Calculated properties

hydrogen-terminated Si(001) 2×1 surface, band of the bend of GeH bonded to B, Ge and two Si (2 modes per cell) at the reacting site after the step BH3(g) + H* → BH2* + H2(g) (at a surface Ge atom next to Ge), 2.4 nm² supercell by r²SCAN+rVV10 (remark: the product may have lower forms) => mean harmonic wavenumber weighted by IR intensity 547 1/cm, ω_harm (D in place of H) 394 1/cm
amorphous SiO2 surface with 4.1 OH groups per nm², band of the wag of SiH2 bonded to I and O (one mode per cell) at the reacting site after the step O-H* + SiH2I2 → O-SiH2I* + HI, 1.5 nm² supercell by r²SCAN+rVV10 (remark: such values missed their lab check in r2SCAN+rVV10; one small patch, and a learned potential made the glass; the product may have lower forms) => harmonic vibrational wavenumber ν̃ 868 1/cm
α-Al2O3 [#167], aluminum-site carbon neighboring aluminum-site gallium, charge +1, C1 symmetry, local vibrational mode: the highest of 3 by RPBE at r²SCAN's lattice (remark: its lab check passed, but had no case like this) => ω_harm 1387 1/cm
otherwise H-covered Ge(110), band of the Ge-H stretch of GeH bonded to four Ge (one mode per cell) at the reacting site after the step GeH3* → GeH* + H2(g) (at two bonded surface atoms (Ge-GeH3 and Ge-H)), 1.4 nm² cell by rev-vdW-DF2 (remark: the product may have lower forms) => harmonic vibrational wavenumber ν̃ 1938 1/cm